Task: estimate the GGA-PBEsol result for 2D SnGeS2 (SnS prototype), top Ge+S, bottom Sn+S (after relaxation of an initially polar structure) (remark: not checked against measurements).
Answer: lattice parameter in the armchair direction 4.143 angstrom, lattice constant along the zigzag direction 3.862 angstrom, thickness d (outermost atomic plane to outermost atomic plane) 2.69 angstrom, metal off-centring along the armchair axis 0.328 angstrom, in-plane 2D polarization 303 pC/m and electrostatic potential offset of the upper vacuum from the lower vacuum -0.447 V